Simulation summary

Bi₂Pd₆Sr₃Sb (space group P-3m1, #164) / r²SCAN / N(EF) with SOC: 0.35 per eV per atom
Sn2As2Te5 (space group P-3m1) / r2SCAN+rVV10 / N(EF) with SOC: 0.014 per eV per atom